Simulation summary

When Pb4SiS5 (space group #1) is calculated with G0W0 with spin-orbit coupling, the calculated VBM–CBM gap is 1.21 eV.
When Ca on In's site in In2SbP (space group I-42d) is calculated with a hydrogen-like model (on r2SCAN's band mass) (remark: a hydrogen-like estimate), the depth of the deepest CTL from the closest band edge is 0.02 eV and the ionisation energy of the Ca acceptor (E_A − E_VBM) is 0.02 eV.
We ran r2SCAN+U on K2NaCrF6 (space group Fm-3m) and found that its bulk modulus B is 52 GPa.
We ran r²SCAN on OsAs2Se (space group #58) and found that its magnetic moment per atom is 0.00 Bohr magnetons per atom.
We ran r2SCAN+rVV10 on LiTi3Cu2 (space group #129) and found that its volume is 15.2 Å^3/atom.
When BaPbAl4O2(BO3)4 (space group P-1) is calculated with r²SCAN, the formation energy from the elements is -2.83 eV atom⁻¹.
We ran derived from HSE06, and from the study of a defect (r2SCAN+rVV10, against HSE06's band edges, with one trapped carrier's self-interaction removed) on Li_Be in CsRbBeSiTe4 (space group #5) and found that its impurity acceptor level depth, measured from the closest band edge is 0.51 eV.
We ran PBEsol on Cs2Ga2Te5 (space group #15) and found that its formation energy from the elements is -0.62 eV atom⁻¹.
When ScAl3SiC4 (space group P3m1) is calculated with r²SCAN, the bulk modulus B is 181 GPa.
When CeHfO4 (space group #88) is calculated with HSE06, the calculated VBM–CBM gap is 3.57 eV.
We ran r²SCAN on Ta10O11 (space group P4/mmm) and found that its crystal density is 12.15 g/cm^3, its ΔE vs. competing phases is 64 meV per atom, its cohesive energy per atom is 7.50 eV atom⁻¹ and its total DOS at the Fermi energy is 0.19 per eV per atom.
We ran an estimate of Ce³⁺'s light (r2SCAN+U ΔSCF and a learned potential's force constants) on SrGdO2F (space group #62) and found that its estimated Stokes shift of the Ce³⁺ emission is 0.59 eV and its estimated FWHM of each of the two Ce³⁺ emission bands at room temperature is 323 meV.
When BiSbO4(OH)2 (space group #1) is calculated with r2SCAN+D4, the magnetic moment per atom is 0.00 Bohr magnetons per atom.
We ran r²SCAN on Hf2N2Po (space group #194) and found that its crystal density is 11.61 g/cm^3, its ΔE vs. competing phases is 58 meV per atom, its cohesive energy per atom is 6.38 eV atom⁻¹ and its total DOS at the Fermi energy is 0.16 per eV per atom.
When the (0001) facet of Hf2Bi2N (space group #164) is calculated with r²SCAN, the E_surf is 0.07 J m⁻².
We ran r2SCAN+rVV10 on the (112) facet of AgCdAlTe3 (space group #8) and found that its E_surf is 0.41 J m⁻².